orthorhombic hafnium manganese phosphide (HfMnP) [Pnma] by LDA with spin-orbit coupling, self-consistent => self-consistent anisotropy constant K in LDA 0.12 MJ/m³